Formula	Space group	measured	Method	Result
Pd2OCl2	I41/amd	-	r2SCAN	mean Bader charge (Pd) 0.84 e; mean Bader charge (O) -0.87 e; mean Bader charge (Cl) -0.40 e
intermetallic Zr$_5$Ir	C2/m	-	r2SCAN	mean Bader basin volume (Zr) 20.0 Å³; mean Bader basin volume (Ir) 27.3 Å³
Cu$_2$RhO$_2$(SeO$_4$)	C2/c	-	r2SCAN	energy of formation -0.70 eV/atom
TaGeAs	P4/nmm	-	r2SCAN	field gradient Vzz (Ta) -18.6 ×10²¹ V/m²; field gradient's asymmetry (Ta) 0.00; quadrupole coupling size (Ta) 1428 MHz; highest NQR line (Ta) 306 MHz; field gradient Vzz (Ge) -12.3 ×10²¹ V/m²; field gradient's asymmetry (Ge) 0.00
wurtzite BeSe	P63mc	BeSe (adamantine, F-43m): band gap = 4.3 eV (300 K)	GW (G0W0 from r2SCAN)	computed band gap 4.84 eV
intermetallic Ca$_8$Cu$_2$Al	C2/m	-	r2SCAN	plasma frequency 2.28 eV; rms Fermi velocity 3.22 ×10⁵ m/s; resistivity times mean free path 32.5 ×10⁻¹⁶ Ω m²; lowest plasma frequency 2.08 eV; highest plasma frequency 2.39 eV; resistivity times mean free path along best axis 30.1 ×10⁻¹⁶ Ω m²
tin telluride Sn$_5$Te$_6$	C2/m	-	r2SCAN+rVV10	reflectance (450 nm) 60 %; reflectance (550 nm) 60 %; reflectance (633 nm) 65 %; reflectance (650 nm) 65 %
Cu(VO)$_2$(PO$_4$)$_2$	P2$_1$/c	-	r2SCAN+U	electrons per atom (filled shells, Cu 3d) 9.2; band centre from the valence band top (filled shells, Cu 3d) -2.77 eV; electrons per atom (filled shells, V 3d) 3.0; band centre from the valence band top (filled shells, V 3d) -3.62 eV; electrons per atom (filled shells, P 3p) 1.0; band centre from the valence band top (filled shells, P 3p) -6.49 eV
strontium gallium tin oxide SrGa$_2$SnO$_6$	R-3	-	r2SCAN	mean electron mass 0.37 m_e
potassium lithium copper fluoride KLi$_4$Cu$_3$F$_{12}$	Im-3	-	r2SCAN	magnetisation 0.11 T; spin polarisation at Fermi level 100 %
intermetallic Zr$_5$VFe$_4$	P4/mmm	-	r2SCAN	nearest neighbours (Zr–Fe) 2.74 Å; nearest neighbours (Zr–V) 2.90 Å
Ni5(PO4)4	P-1	-	r2SCAN+U	mean Bader basin volume (Ni) 9.0 Å³; mean Bader basin volume (P) 2.8 Å³; mean Bader basin volume (O) 14.2 Å³
intermetallic Ca$_5$Al$_2$Bi	I4/mcm	-	r2SCAN	computed band gap 0.00 eV
Sr$_2$GeTe$_2$S$_2$	P2$_1$/m	-	r2SCAN+rVV10	electrons per atom (filled shells, Ge 4s) 1.3; band centre from the valence band top (filled shells, Ge 4s) -10.08 eV; electrons per atom (filled shells, Ge 4p) 2.4; electrons per atom (filled shells, Te 5s) 1.8; band centre from the valence band top (filled shells, Te 5s) -10.62 eV; electrons per atom (filled shells, Te 5p) 4.8
calcium gold antimonide Ca$_2$Au$_3$Sb	Pmm2	-	r2SCAN	states at the Fermi level 0.35 per eV per atom
palladium copper antimonide Pd$_2$Cu$_2$Sb	R-3m	-	r2SCAN	absorption of a small sphere in water (400 to 700 nm) 27 μm²/μm³; absorption of a small sphere in water (700 to 1350 nm) 4.7 μm²/μm³